We ran GGA-PBEsol on the band of the O-H stretch of hydrogen-bonded OH bonded to two Al and Ru (one mode per cell) at the reacting site after the step Ru(dmbd)(CO)3 → Ru(dmbd)(CO)2* + CO (dmbd = 2,3-dimethylbutadiene) on hydroxylated α-Al$_2$O$_3$(0001) slab bearing 15.3 bridging OH per square nanometer of surface (cell area 1.4 nm²) (remark: such values missed their lab check in r2SCAN+rVV10; the product may have lower forms) and found that its harmonic normal-mode frequency is 3249 1/cm.